DFT results

ZrMo7 (Im-3m) | r2SCAN | bulk modulus 243 GPa
Cu2GeMgTe4 (I-42m, no. 121) | AMSET without the carriers' screening of phonons (r²SCAN's bands fitted to HSE06's, with spin-orbit coupling) | mobility of holes at 600 K by AMSET 145 cm²/(V s) | peak power factor with holes at 600 K by AMSET 34.2 μW/(cm K²) | Seebeck coefficient with 10¹⁹ holes per cm³ at 600 K by AMSET 353 μV/K | peak figure of merit with holes at 600 K for an assumed lattice 1.17 | mobility of holes at 600 K by AMSET along the second-best axis 135 cm²/(V s) | rate at which polar phonons scatter holes in the pure crystal at 600 K 22.0 per ps
CaSn4Te5 (Immm, no. 71) | r²SCAN+rVV10 | formation energy -0.59 eV/atom
Sc3N2 (R-3m), (01-18) surface | r2SCAN | work function 2.58 eV
AuIn2Y (Cmcm, no. 63) | r2SCAN | shear modulus 33 GPa | Young's modulus 88 GPa
Th2S3-type Ti2O3 (Pnma) | HSE06 | formation energy -3.01 eV/atom; vs experiment: Ti2O3 (β, R-3c): formation enthalpy -1520.9 kJ/mol (298 K)
Hf3Co4Si4 (Immm) | r2SCAN | calculated band gap 0.00 eV
ScGe2 (Cmcm) | r2SCAN | formation energy -0.57 eV/atom
LaO4Sc2 (Cmcm, no. 63) | r2SCAN | density 5.46 g/cm³ | energy above competing phases 71 meV/atom | cohesive energy 6.93 eV/atom | states at Fermi level 0.20 per eV per atom
CaO7V3 (Pnma, no. 62) | Boltzmann equation in the hybrid HSE06 (remark: without scattering by spins) | ratio of the best direction's lattice thermal conductivity to the worst's at 300 K by the Boltzmann equation in HSE06 3.03 | lattice thermal conductivity in its worst direction at 300 K by the Boltzmann equation in HSE06 2.16 W/(m K) | mean lattice thermal conductivity in HSE06 at 300 K 4.95 W/(m K)
MnO3Rb3 (P21/c, no. 14) | HSE06 | calculated band gap 2.97 eV
FeRu2Ta3 (Cmmm, no. 65) | r2SCAN | bulk modulus 250 GPa